Relaxed structures from a DFT study of Ce on Ga's site in Ga3AlP4 (P-43m)

They can include metastable forms and reference structures, such as a clean host or a free molecule. Learned potentials proposed many of the starting structures, and made any amorphous part.

A periodic cell (Al6CeGa17P24, charge -1, net moment 2 μB), relaxed in HSE06 with forces of up to 0.11 eV/Å left:
48
Lattice="-5.4595 -5.4595 5.4595 -5.4595 5.4595 5.4595 -5.4595 0 -10.9189" pbc="T T T"
Ga -8.125 0.055 -8.11
P -6.659 1.492 -6.969
P -9.539 -1.372 -6.733
Ga -8.096 -2.869 -5.527
Al -5.531 0.043 -5.506
Ga -8.142 2.621 -5.543
P -9.372 -4.426 -4.289
P -6.875 -1.377 -4.079
P -9.554 1.29 -4.104
P -4.107 1.295 -4.082
Ce -10.317 -2.123 -3.28
Ga -10.886 2.704 -2.779
Ga -5.48 -2.675 -2.682
Ga -2.73 -0.027 -2.711
Ga -8.113 0.069 -2.597
P -6.841 -4.093 -1.363
P -12.216 1.303 -1.437
P -9.597 4.08 -1.353
P -4.113 -1.334 -1.325
P -6.766 1.435 -1.316
P -9.341 -1.177 -0.976
Al -5.475 -0.012 0.045
Ga -8.227 2.751 0.017
Ga -8.123 -2.778 0.138
Al -10.942 0.049 0.124
P -12.289 -1.45 1.347
P -6.838 4.12 1.337
P -1.392 -1.382 1.39
P -4.089 1.319 1.379
P -9.587 1.437 1.427
P -6.795 -1.35 1.452
Ga -5.465 2.736 2.647
Ga -10.894 -2.735 2.683
Ga -8.227 0.008 2.729
Ga -5.452 -2.686 2.801
Ga -13.595 -0.107 2.766
P -9.609 -1.351 4.043
P -6.87 1.452 4.024
P -6.828 -4.103 4.107
P -4.119 4.008 4.061
Ga -8.295 -2.76 5.393
Al -10.931 0.008 5.448
Al -5.578 0.088 5.364
Al -5.5 5.353 5.399
Ga -8.224 2.74 5.486
P -7.141 -1.169 6.592
P -9.627 1.412 6.842
Ga -8.304 0.031 8.196

A periodic cell (Al6CeGa17P24, charge -3, net moment 2 μB), relaxed in HSE06 with forces of up to 0.13 eV/Å left:
48
Lattice="-5.4595 -5.4595 5.4595 -5.4595 5.4595 5.4595 -5.4595 0 -10.9189" pbc="T T T"
P -9.528 -1.457 -6.803
P -6.949 1.049 -6.689
Ga -8.229 -2.867 -5.377
Al -5.416 -0.11 -5.417
Ga -8.286 2.53 -5.388
P -6.791 -1.461 -4.074
P -4.075 1.343 -4.119
P -12.213 4.077 -4.125
P -9.63 1.272 -4.004
P -9.736 -3.94 -3.937
Ga -2.707 -0.044 -2.772
Ga -5.439 -2.733 -2.664
Ga -8.08 -0.011 -2.72
Ga -10.947 2.7 -2.677
Ce -11.694 -1.94 -2.028
P -14.945 -1.386 -1.389
P -4.068 -1.346 -1.351
P -12.268 1.281 -1.352
P -6.739 1.389 -1.387
P -9.513 4.084 -1.406
P -9.255 -1.225 -1.146
Ga -8.137 2.735 -0.055
Ga -8.061 -2.774 0.048
Al -16.262 0.033 0.048
Al -5.437 -0.008 0.007
Al -10.766 0.09 0.094
P -12.283 -1.369 1.246
P -4.053 1.342 1.344
P -6.781 4.101 1.313
P -6.755 -1.37 1.417
P -9.471 1.45 1.43
Ga -10.939 -2.701 2.633
Ga -13.713 0.057 2.606
Ga -2.755 -0.122 2.687
Ga -8.135 -0.016 2.737
Ga -5.401 2.765 2.673
Ga -5.464 -2.742 2.781
P -9.59 -1.38 3.991
P -6.765 1.415 4.023
P -6.776 -4.202 4.063
P -12.271 1.299 4.056
Ga -8.24 -2.813 5.277
Al -10.889 -0.03 5.398
Al -5.44 0.009 5.352
Ga -8.118 2.751 5.418
P -7.029 -1.245 6.422
P -9.604 1.446 6.743
Ga -8.255 0.072 8.002

A periodic cell (Al6CeGa17P24, charge -2, net moment 3 μB), relaxed in HSE06 with forces of up to 0.12 eV/Å left:
48
Lattice="-5.4595 -5.4595 5.4595 -5.4595 5.4595 5.4595 -5.4595 0 -10.9189" pbc="T T T"
Ga -8.115 0.053 -8.092
P -6.648 1.51 -6.98
P -9.55 -1.353 -6.717
Ga -8.09 -2.876 -5.539
Al -5.547 0.039 -5.519
Ga -8.14 2.622 -5.544
P -9.393 -4.428 -4.262
P -6.885 -1.361 -4.079
P -9.554 1.28 -4.099
P -4.118 1.291 -4.087
Ce -10.239 -2.05 -3.359
Ga -10.882 2.713 -2.783
Ga -5.493 -2.676 -2.689
Ga -2.736 -0.016 -2.709
Ga -8.11 0.079 -2.575
P -12.211 1.295 -1.451
P -6.844 -4.097 -1.366
P -4.118 -1.342 -1.326
P -6.759 1.448 -1.302
P -9.605 4.079 -1.344
P -9.34 -1.2 -0.984
Al -5.473 -0.011 0.049
Ga -8.236 2.746 0.027
Ga -8.117 -2.791 0.144
Al -10.942 0.032 0.101
P -12.288 -1.449 1.342
P -6.843 4.125 1.336
P -1.397 -1.381 1.396
P -4.091 1.317 1.388
P -9.598 1.427 1.427
P -6.79 -1.363 1.455
Ga -5.471 2.738 2.643
Ga -10.89 -2.734 2.682
Ga -8.226 0.012 2.728
Ga -5.44 -2.688 2.81
Ga -13.603 -0.122 2.767
P -9.607 -1.356 4.048
P -6.878 1.462 4.023
P -6.827 -4.105 4.109
P -4.12 4.005 4.062
Ga -8.297 -2.768 5.396
Al -10.932 0.016 5.445
Al -5.591 0.098 5.372
Al -5.497 5.347 5.409
Ga -8.232 2.733 5.494
P -7.132 -1.182 6.594
P -9.632 1.407 6.843
Ga -8.295 0.013 8.19

A periodic cell (Al6CeGa17P24, charge +2, net moment 1 μB), relaxed in HSE06:
48
Lattice="-5.4595 -5.4595 5.4595 -5.4595 5.4595 5.4595 -5.4595 0 -10.9189" pbc="T T T"
Ga -8.147 -0.02 -8.191
P -9.492 -1.417 -6.826
P -6.79 1.348 -6.847
Al -5.462 -0.022 -5.484
Ga -8.204 2.633 -5.475
Ga -8.176 -2.821 -5.444
Al -10.906 5.455 -5.426
P -9.6 -4.069 -4.057
P -6.791 -1.426 -4.111
P -9.579 1.283 -4.058
P -4.11 1.309 -4.074
P -12.263 4.067 -4.09
Ga -8.064 0.011 -2.758
Ga -5.479 2.717 -2.782
Ga -5.451 -2.734 -2.679
Ce -10.955 -1.968 -2.68
Ga -2.725 -0.053 -2.733
Ga -10.919 2.706 -2.727
P -12.254 1.272 -1.402
P -9.562 4.068 -1.374
P -4.083 -1.378 -1.346
P -6.786 1.369 -1.339
P -9.174 -1.135 -0.945
Al -5.447 -0.032 0.013
Ga -8.19 2.732 -0.024
Ga -8.052 -2.879 0.15
Al -10.951 0.051 0.145
P -6.824 4.076 1.347
P -12.343 -1.409 1.352
P -6.767 -1.368 1.431
P -4.095 1.326 1.376
P -9.522 1.401 1.398
Ga -13.698 -0.002 2.718
Ga -8.184 -0.016 2.727
Ga -5.457 2.725 2.69
Ga -5.447 -2.747 2.773
P -9.61 -1.373 4.015
P -6.808 -4.153 4.073
P -12.276 1.319 4.083
P -6.845 1.381 4.075
P -4.115 4.045 4.114
Ga -8.322 -2.871 5.298
Al -5.404 0.03 5.329
Al -10.922 -0.037 5.441
Ga -8.175 2.731 5.477
P -7.18 -1.153 6.414
P -9.595 1.382 6.791
Ga -8.317 0.024 8.192

A periodic cell (Al6CeGa17P24, charge +1), relaxed in DD-RSH-CAM:
48
Lattice="-5.4595 -5.4595 5.4595 -5.4595 5.4595 5.4595 -5.4595 0 -10.9189" pbc="T T T"
P -6.968 1.063 -6.67
Al -10.882 -5.432 -5.421
Ga -8.233 -2.783 -5.399
Al -5.403 -0.114 -5.395
Ga -8.256 2.662 -5.409
P -6.8 -1.441 -4.068
P -9.594 1.319 -4.052
P -4.09 1.35 -4.109
P -12.246 4.067 -4.121
P -9.698 -3.995 -3.966
Ga -2.72 -0.027 -2.752
Ga -8.064 0.052 -2.765
Ga -10.943 2.715 -2.695
Ce -11.331 -2.324 -2.324
P -14.969 -1.361 -1.37
P -4.071 -1.362 -1.356
P -6.743 1.395 -1.378
P -9.53 4.067 -1.38
P -12.289 1.309 -1.349
P -9.287 -1.202 -1.194
Al -5.426 -0.001 -0.009
Ga -8.146 2.722 -0.026
Ga -8.083 -2.791 0.062
Al -10.853 0.069 0.065
P -12.289 -1.359 1.29
P -6.802 4.107 1.326
P -6.762 -1.363 1.374
P -9.507 1.408 1.395
P -4.079 1.361 1.361
Ga -5.466 -2.76 2.735
Ga -10.912 -2.699 2.672
Ga -2.786 -0.122 2.67
Ga -13.698 0.027 2.692
Ga -8.146 -0.004 2.708
Ga -5.436 2.772 2.689
Ga -10.893 2.715 2.781
P -9.562 -1.352 4.024
P -6.788 1.407 4.026
P -6.803 -4.15 4.077
P -4.105 -1.436 4.101
P -12.27 1.32 4.075
Ga -8.257 -2.797 5.331
Al -5.416 0.059 5.344
Al -10.904 -0.022 5.423
Ga -8.153 2.722 5.428
P -6.966 -1.226 6.517
P -9.577 1.387 6.768
Ga -8.236 0.05 8.119

A periodic cell (Al6CeGa17P24, net moment 1 μB), relaxed in DD-RSH-CAM with forces of up to 0.10 eV/Å left:
48
Lattice="-5.4595 -5.4595 5.4595 -5.4595 5.4595 5.4595 -5.4595 0 -10.9189" pbc="T T T"
P -7.007 1.097 -6.635
Ga -8.163 -2.78 -5.473
Al -5.466 -0.104 -5.398
Ga -8.26 2.673 -5.431
P -9.455 -4.287 -4.225
P -9.606 1.324 -4.066
P -4.097 1.321 -4.112
P -6.83 -1.437 -4.042
Ga -5.466 -2.745 -2.66
Ce -11.001 -2.6 -2.683
Ga -8.121 0.041 -2.731
Ga -2.744 -0.04 -2.738
Ga -10.939 2.711 -2.724
P -12.271 1.322 -1.381
P -6.771 1.391 -1.369
P -9.564 4.066 -1.366
P -4.102 -1.369 -1.337
P -9.317 -1.15 -1.114
Al -5.464 -0.012 0.002
Ga -8.195 2.706 -0.013
Ga -8.121 -2.761 0.071
Al -10.904 0.054 0.07
P -12.269 -1.42 1.311
P -6.836 4.094 1.326
P -6.795 -1.358 1.406
P -4.092 1.331 1.352
P -9.563 1.408 1.415
Ga -10.907 -2.741 2.679
Ga -13.616 -0.084 2.715
Ga -2.799 -0.105 2.726
Ga -8.193 0.003 2.723
Ga -5.469 2.73 2.656
Ga -5.502 -2.75 2.764
P -9.602 -1.357 4.032
P -6.823 1.411 4.031
P -4.098 4.037 4.043
P -6.847 -4.147 4.096
P -4.141 -1.432 4.129
P -12.301 1.321 4.101
Ga -8.277 -2.762 5.364
Al -10.93 -0.018 5.445
Al -5.479 0.056 5.374
Al -5.464 5.379 5.408
Ga -8.195 2.706 5.456
P -7.081 -1.138 6.535
P -9.627 1.394 6.81
P -6.83 4.067 6.813
Ga -8.275 0.049 8.167

A periodic cell (Al6CeGa17P24, charge -1, net moment 2 μB), relaxed in DD-RSH-CAM with forces of up to 0.13 eV/Å left:
48
Lattice="-5.4595 -5.4595 5.4595 -5.4595 5.4595 5.4595 -5.4595 0 -10.9189" pbc="T T T"
Ga -8.12 0.06 -8.108
P -6.643 1.5 -6.976
P -9.536 -1.365 -6.729
Ga -8.098 -2.874 -5.529
Al -5.536 0.045 -5.508
Ga -8.139 2.616 -5.546
P -9.385 -4.429 -4.291
P -6.88 -1.371 -4.084
P -9.553 1.284 -4.107
P -4.113 1.29 -4.084
Ce -10.318 -2.125 -3.27
Ga -10.885 2.705 -2.783
Ga -5.484 -2.669 -2.684
Ga -2.729 -0.029 -2.711
Ga -8.107 0.076 -2.593
P -6.841 -4.094 -1.364
P -12.211 1.297 -1.439
P -4.115 -1.333 -1.321
P -6.757 1.44 -1.308
P -9.604 4.082 -1.348
P -9.338 -1.168 -0.966
Al -5.475 -0.015 0.046
Ga -8.23 2.752 0.018
Ga -8.122 -2.783 0.141
Al -10.946 0.052 0.126
P -12.293 -1.445 1.343
P -6.836 4.123 1.332
P -1.391 -1.38 1.387
P -4.09 1.313 1.376
P -9.592 1.437 1.428
P -6.792 -1.349 1.451
Ga -5.465 2.735 2.642
Ga -10.893 -2.73 2.679
Ga -8.227 0.009 2.729
Ga -5.445 -2.684 2.803
Ga -13.603 -0.105 2.768
P -9.61 -1.348 4.045
P -6.866 1.45 4.028
P -6.823 -4.106 4.107
P -4.123 4.004 4.063
Ga -8.296 -2.766 5.391
Al -10.932 0.008 5.445
Al -5.577 0.084 5.367
Al -5.504 5.348 5.394
Ga -8.225 2.736 5.488
P -7.138 -1.174 6.591
P -9.631 1.405 6.839
Ga -8.304 0.025 8.199

A periodic cell (Al6CeGa17P24, charge -3, net moment 2 μB), relaxed in DD-RSH-CAM with forces of up to 0.11 eV/Å left:
48
Lattice="-5.4595 -5.4595 5.4595 -5.4595 5.4595 5.4595 -5.4595 0 -10.9189" pbc="T T T"
P -9.532 -1.448 -6.794
P -6.956 1.036 -6.654
Ga -8.222 -2.861 -5.378
Al -5.403 -0.117 -5.402
Ga -8.266 2.56 -5.399
P -6.78 -1.467 -4.072
P -4.079 1.345 -4.115
P -12.211 4.081 -4.12
P -9.621 1.286 -4.023
P -9.745 -3.932 -3.936
Ga -2.713 -0.039 -2.76
Ga -8.073 -0.003 -2.74
Ga -10.945 2.697 -2.68
Ce -11.582 -2.045 -2.161
P -14.946 -1.379 -1.385
P -12.266 1.258 -1.361
P -6.738 1.389 -1.382
P -9.519 4.083 -1.399
P -4.073 -1.344 -1.336
P -9.231 -1.22 -1.148
Al -5.443 -0.008 0.009
Ga -8.141 2.727 -0.05
Ga -8.051 -2.779 0.06
Al -16.276 0.039 0.053
Al -10.772 0.058 0.07
P -12.286 -1.37 1.244
P -4.066 1.344 1.349
P -6.792 4.109 1.313
P -6.753 -1.361 1.423
P -9.492 1.426 1.413
Ga -10.943 -2.693 2.637
Ga -13.715 0.062 2.622
Ga -2.759 -0.115 2.689
Ga -8.142 -0.011 2.739
Ga -5.415 2.78 2.674
Ga -5.468 -2.735 2.791
Ga -10.891 2.72 2.802
P -9.603 -1.367 4
P -6.773 1.429 4.027
P -6.781 -4.194 4.077
P -12.267 1.296 4.067
Ga -8.256 -2.814 5.282
Al -5.43 0.034 5.336
Al -10.895 -0.027 5.409
Ga -8.128 2.748 5.435
P -7.05 -1.197 6.383
P -9.61 1.433 6.759
Ga -8.255 0.053 8.018

A periodic cell (Al6CeGa17P24, charge -2, net moment 3 μB), relaxed in DD-RSH-CAM with forces of up to 0.16 eV/Å left:
48
Lattice="-5.4595 -5.4595 5.4595 -5.4595 5.4595 5.4595 -5.4595 0 -10.9189" pbc="T T T"
Ga -8.105 0.055 -8.088
P -6.629 1.519 -6.988
P -9.545 -1.348 -6.714
Ga -8.09 -2.878 -5.541
Al -5.554 0.04 -5.523
Ga -8.135 2.618 -5.55
P -9.408 -4.427 -4.27
P -6.892 -1.355 -4.082
P -9.551 1.27 -4.104
P -4.125 1.285 -4.09
Ce -10.245 -2.054 -3.339
Ga -10.879 2.713 -2.789
Ga -5.496 -2.669 -2.689
Ga -2.737 -0.016 -2.709
Ga -8.104 0.087 -2.565
P -12.205 1.291 -1.452
P -6.846 -4.097 -1.369
P -4.119 -1.34 -1.322
P -6.746 1.453 -1.293
P -9.613 4.08 -1.341
P -9.337 -1.187 -0.966
Ga -8.237 2.747 0.028
Ga -8.116 -2.796 0.148
Al -10.947 0.037 0.108
Al -5.471 -0.012 0.051
P -12.294 -1.445 1.338
P -6.841 4.13 1.332
P -1.396 -1.38 1.392
P -4.089 1.309 1.388
P -9.602 1.429 1.429
P -6.786 -1.36 1.454
Ga -5.47 2.737 2.637
Ga -10.889 -2.729 2.677
Ga -8.225 0.014 2.727
Ga -5.434 -2.687 2.811
Ga -13.613 -0.117 2.766
P -9.609 -1.35 4.048
P -6.872 1.459 4.025
P -6.823 -4.107 4.109
P -4.123 4.002 4.064
Ga -8.302 -2.774 5.392
Al -10.935 0.018 5.442
Al -5.594 0.089 5.373
Al -5.502 5.341 5.402
Ga -8.232 2.728 5.495
P -7.13 -1.191 6.593
P -9.634 1.399 6.841
Ga -8.294 0.006 8.193

A periodic cell (Al6CeGa17P24, charge +2, net moment 1 μB), relaxed in DD-RSH-CAM:
48
Lattice="-5.4595 -5.4595 5.4595 -5.4595 5.4595 5.4595 -5.4595 0 -10.9189" pbc="T T T"
Ga -8.145 -0.026 -8.19
P -9.492 -1.421 -6.826
P -6.79 1.333 -6.84
Al -5.462 -0.03 -5.485
Ga -8.205 2.624 -5.475
Ga -8.176 -2.831 -5.443
Al -10.906 5.449 -5.426
P -9.606 -4.08 -4.063
P -6.786 -1.43 -4.117
P -9.582 1.278 -4.056
P -4.115 1.302 -4.078
P -12.26 4.066 -4.094
Ga -8.052 0.013 -2.763
Ga -5.475 2.72 -2.784
Ga -5.452 -2.733 -2.673
Ce -10.958 -1.979 -2.673
Ga -2.725 -0.055 -2.734
Ga -10.92 2.704 -2.725
P -12.252 1.265 -1.402
P -9.564 4.067 -1.372
P -4.086 -1.373 -1.34
P -6.776 1.37 -1.334
P -9.145 -1.083 -0.913
Al -5.445 -0.03 0.016
Ga -8.188 2.733 -0.026
Ga -8.061 -2.88 0.142
Al -10.958 0.054 0.149
P -12.344 -1.409 1.348
P -6.82 4.08 1.342
P -6.771 -1.362 1.424
P -4.094 1.322 1.377
P -9.526 1.403 1.396
Ga -13.702 -0.006 2.714
Ga -8.185 -0.012 2.727
Ga -5.456 2.725 2.688
Ga -5.454 -2.747 2.774
P -9.608 -1.368 4.018
P -6.804 -4.16 4.077
P -12.277 1.313 4.082
P -6.841 1.379 4.079
P -4.12 4.041 4.12
Ga -8.314 -2.871 5.305
Al -5.393 0.03 5.325
Al -10.922 -0.037 5.438
Ga -8.176 2.73 5.479
P -7.201 -1.105 6.384
P -9.606 1.383 6.786
Ga -8.327 0.025 8.195
